Simulation summary

W₃₆Si₁₄N₅₀ in the amorphous state, without spin polarization, covalent radii sum plus 0.45 Å tolerance for neighbours; r2SCAN (remark: a learned potential made the glass); average number of Si neighbors per N atom: 0.92; average number of W neighbors per N atom: 2.96; average number of N neighbors per Si atom: 3.21; partial coordination number of Si around Si: 0.17; average number of W neighbors per Si atom: 2.75; average number of N neighbors per W atom: 4.15
amorphous Ti42Si8N50, without spin, neighbours within 0.45 Å of the summed covalent radii; r2SCAN (remark: a learned potential made the glass); average number of Si neighbors per N atom: 0.48; average number of Ti neighbors per N atom: 4.30; average number of N neighbors per Si atom: 2.90; partial coordination number of Si around Si: 0.47; average number of Ti neighbors per Si atom: 4.03; average number of N neighbors per Ti atom: 5.16